Simulation summary

Ag2In5 (C2/m), (001) surface, 21.3 Å film by GGA-PBEsol => surface energy per unit area 0.53 J/m2
HfSnO4 (Cmmm) by HSE06@PBE => calculated min. direct gap 4.372 eV